First-principles data

compound, symmetry, functional, result, measured
Mn₄Zr₂P₃, P6̄2m, r²SCAN, density 6.56 g/cm³; energy above competing phases 26 meV/atom; cohesive energy 4.73 eV/atom; states at Fermi level 0.44 per eV per atom, -
Cr₂O₃F, Pmn2₁, r²SCAN+U, density 4.74 g/cm³; states at Fermi level 0.187 per eV per atom, -
calcite-type VBO₃, -, r²SCAN+U+rVV10, density 4.08 g/cm³, -
BaSF, Cmce, r²SCAN, density 4.38 g/cm³; energy above competing phases 24 meV/atom; cohesive energy 4.87 eV/atom, -
HSi₂O₃Cl, R3, r²SCAN+rVV10, density 1.99 g/cm³; energy above competing phases 34 meV/atom; cohesive energy 5.30 eV/atom, -
CaNaSb, F4̄3m, r²SCAN, density 3.08 g/cm³; energy above competing phases 6 meV/atom; cohesive energy 2.86 eV/atom, -
Tl₂S, P3̄m1, r²SCAN+rVV10, density 8.13 g/cm³; energy above competing phases 18 meV/atom; cohesive energy 2.99 eV/atom; states at Fermi level 0.06 per eV per atom, "Tl2S (R-3): density = 8.39 g/cm³ (298 K), cohesive energy = 2.52 eV per atom (heats of formation)"
CoPrO₃, R3̄c, r²SCAN+U, density 7.50 g/cm³; energy above competing phases -33 meV/atom, "CoPrO3 (perovskite, Pnma): density = 7.575 g/cm³ (from unit-cell volume)"
GaZnRh₄Co₂, R3̄m, GGA-PBE, density 10.27 g/cm³; energy above competing phases 100 meV/atom; cohesive energy 4.79 eV/atom; states at Fermi level 1.18 per eV per atom, -
Al₂Fe₃B₃O₁₂, Ia3̄d, r²SCAN+U, density 4.58 g/cm³; energy above competing phases 97 meV/atom, -
Mg2Ni5ZnB, I4/mmm, r²SCAN, density 6.65 g/cm³; energy above competing phases 67 meV/atom; cohesive energy 4.02 eV/atom; states at Fermi level 0.38 per eV per atom, -
Rh₂ErSr₂, Immm, r²SCAN, density 6.88 g/cm³; energy above competing phases 105 meV/atom; states at Fermi level 0.41 per eV per atom, -
wolframite-type WMgO₄, -, r²SCAN, density 6.89 g/cm³; energy above competing phases -116 meV/atom; cohesive energy 6.16 eV/atom, density = 6.89 g/cm³
PdGeTeO₆, C2, r²SCAN, density 6.36 g/cm³; energy above competing phases 80 meV/atom; cohesive energy 4.10 eV/atom, -
SrCu2O2, I4/mmm, r²SCAN, density 3.27 g/cm³; energy above competing phases 119 meV/atom; cohesive energy 4.48 eV/atom, "SrCu2O2 (I41/amd): density = 5.54 g/cm³ (single crystal, X-ray density, X-ray diffraction)"
LuAgF4, P-6, r²SCAN, density 8.03 g/cm³; energy above competing phases 13 meV/atom; cohesive energy 5.10 eV/atom, -
PdK₂P₂, Cmcm, r²SCAN, density 3.10 g/cm³; cohesive energy 3.15 eV/atom, "density = 3.142 g/cm³ (K2PdAs2 type, X-ray)"
Zn₂TlLiS₄, I4̄, r²SCAN+rVV10, density 4.62 g/cm³; energy above competing phases 2 meV/atom; cohesive energy 3.32 eV/atom, -
TiMnO₄, I4₁/a, r²SCAN, density 4.71 g/cm³; energy above competing phases 24 meV/atom; cohesive energy 5.86 eV/atom, -
Ni₇Mo₂Ta₁₀, Cmmm, r²SCAN, density 14.20 g/cm³; cohesive energy 6.71 eV/atom; states at Fermi level 0.87 per eV per atom, -
NbFeAs, P-62m, GGA-PBE, density 8.66 g/cm³; energy above competing phases 101 meV/atom; cohesive energy 5.38 eV/atom; states at Fermi level 0.65 per eV per atom, -
MnNa₄AsCl₃, P4/nmm, GGA-PBE, density 2.70 g/cm³; energy above competing phases 10 meV/atom; cohesive energy 3.08 eV/atom, -
NH₄Cl, F4̄3m, GGA-PBE, density 0.88 g/cm³; cohesive energy 3.26 eV/atom, "NH4Cl (Pm-3m): density = 1.536 g/cm³ (298 K); NH4Cl (solid, Pm-3m): cohesive energy = 3.0737 eV per atom (298 K)"
Ga₆Mn₆Sc, Amm2, r²SCAN, density 6.58 g/cm³; energy above competing phases 41 meV/atom; cohesive energy 3.37 eV/atom; states at Fermi level 0.29 per eV per atom, -